{"compound": "Ni3AuCa2Ge4", "space_group": "P-4m2", "method": "DFT (r2SCAN)", "lattice parameter a [Å]": 4.160, "lattice parameter c [Å]": 9.837}
{"compound": "Ir2TaMg", "space_group": "P4/mmm", "system": "(110) surface, film 8.5 angstroms in thickness", "method": "vdW-DF3-opt1", "remark": "doubtful: it includes the strain energy of another functional's geometry", "surface energy [J m-2]": 2.39}
{"compound": "Ag2NaPS4", "space_group": "I-42m", "system": "Ag_Na (q = 0), 32-atom simulation cell, with respect to the elemental phases", "method": "DFT (r2SCAN)", "ΔE_f [eV]": 2.49}
{"compound": "Pt2CoW", "space_group": "I4/mmm", "system": "(100) surface, film 5.7 angstroms in thickness", "method": "HSE03", "remark": "doubtful: it includes the strain energy of another functional's geometry", "surface energy [J m-2]": 2.30}
{"compound": "YB4", "space_group": "P4/mbm", "system": "(101) surface, film 6.9 angstroms in thickness", "method": "TM", "density of states within about 0.2 eV of the Fermi energy [states/eV per atom]": 0.180}
{"compound": "K2SO3", "space_group": "P-3m1", "system": "Cl_O, 1/18 substitution", "method": "PBEsol+D3(BJ)", "remark": "doubtful: it includes the strain energy of another functional's geometry", "ΔE_sub [eV]": 2.15}
{"compound": "Al6Cu5Rh", "space_group": "Cmmm", "method": "hybrid DFT (HSE06)", "theoretical energy band gap [eV]": 0.00}
{"compound": "ZnAgPdBa", "space_group": "R3m", "method": "rev-vdW-DF2", "remark": "doubtful: it includes the strain energy of another functional's geometry", "formation energy [eV atom⁻¹]": -0.40}
{"compound": "Ag5Al6", "space_group": "C2/m", "method": "hybrid DFT (HSE06)", "theoretical energy band gap [eV]": 0.00}
{"compound": "CuO", "space_group": "P4_2/mmc", "system": "Ag_Cu, 1/16 substitution", "method": "MACE-MPA-0 (machine-learned potential)", "ΔE_sub [eV]": 1.00}
{"compound": "CuRhZrSi2", "space_group": "I-4m2", "system": "V_Cu (q = 0), 25-atom simulation cell, with respect to the elemental phases", "method": "DFT (r2SCAN)", "ΔE_f [eV]": 0.80}
{"compound": "Zn2Cd2Se3Te", "space_group": "R3m", "system": "Cu_Cd (site 1 of 2), 1/8 substitution", "method": "DFT (LDA)", "remark": "doubtful: it includes the strain energy of another functional's geometry", "ΔE_sub [eV]": 1.16}
{"compound": "Rh7Lu4Ge6", "space_group": "Im-3m", "system": "Rh_i (q = 0), 34-atom host supercell", "method": "hybrid DFT (HSE06)", "density of states within about 0.4 eV of the Fermi energy [states/eV per atom]": 0.329}
{"compound": "NpOSe", "space_group": "P4/nmm", "method": "PBEsol+U", "remark": "doubtful", "density of states within about 0.4 eV of the Fermi energy [states/eV per atom]": 0.826, "DOS spin polarization near E_F [%]": 66.11}
{"compound": "BiPbCsCl6", "space_group": "P312", "system": "(11-20) surface, film 3.7 angstroms in thickness", "method": "hybrid DFT (HSE06)", "ionization energy [eV]": 7.32}
{"compound": "BaLaAuTe3", "space_group": "P21/m", "method": "DFT (PBEsol)", "lattice parameter a [Å]": 9.310, "cell length b [Å]": 4.514, "lattice parameter c [Å]": 9.992}
{"compound": "Sn3PtNb12", "space_group": "Pmmm", "method": "hybrid DFT (HSE06)", "density of states within about 0.4 eV of the Fermi energy [states/eV per atom]": 0.794}
{"compound": "Al4In3P6As", "space_group": "Cm", "system": "V_In (q = 0) (site 3 of 3), 42-atom host supercell", "method": "r2SCAN+D4", "remark": "doubtful: the moment doesn't fit the electron count, so bands are partly filled on this k-mesh", "cell spin magnetic moment [Bohr magnetons]": 2, "largest single-site spin moment (m_max) [Bohr magnetons]": 0.447}
{"compound": "RhAg2Cl6", "space_group": "R-3", "system": "O_i (q = 0), 36-atom simulation cell, with respect to the elemental phases", "method": "rVV10", "ΔE_f [eV]": 2.22}
{"compound": "Ga4NiRu2La", "space_group": "R-3m", "method": "SevenNet-l3i5 (machine-learned potential)", "Hill shear modulus [GPa]": 35.11, "E_VRH [GPa]": 96.19, "elastic stiffness c11 [GPa]": 190.3, "elastic stiffness c12 [GPa]": 120.0, "elastic stiffness c13 [GPa]": 86.65, "elastic stiffness c33 [GPa]": 157.1}
{"compound": "Ir2Y7Te2", "space_group": "Imm2", "method": "DFT (LDA)", "theoretical energy band gap [eV]": 0.00}
{"compound": "NbSi2", "space_group": "P3_112", "system": "W_Nb, 1/9 substitution", "method": "PET-OMat-S (machine-learned potential)", "ΔE_sub [eV]": 0.76}
{"compound": "InKS", "space_group": "Cmcm", "system": "(001) surface, film 9.0 angstroms in thickness", "method": "hybrid DFT (HSE06)", "theoretical minimum direct energy gap [eV]": 1.774}
{"compound": "GaPd2Sr2", "space_group": "Immm", "method": "DFT (PBEsol)", "density of states within about 0.2 eV of the Fermi energy [states/eV per atom]": 0.524}